[vdW-DF-cx] Sc2N (P63mc, No. 186): cell volume per atom = 15.7 A^3/atom
[optB88-vdW] NbRu2In (R-3m), on the lattice of CrRu2In: density of states within about 0.4 eV of the Fermi energy = 0.172 states/eV per atom
[MS0] ordered Sn0.25Ge0.125Si0.625 (Cmm2, No. 35): reciprocal of the direction-averaged inverse hole effective mass = 0.185 m0
[DFT-HSE06] YCuGa5 (P4/mmm, No. 123) (remark: without LO-TO splitting): ω_max(Γ) = 221 cm⁻¹